[r2SCAN+SOC] NiWTe (space group No. 156): theoretical band gap = 0.00 eV
[HSE06+D3] Na2H6PtO6 (space group P-3): theoretical band gap = 4.55 eV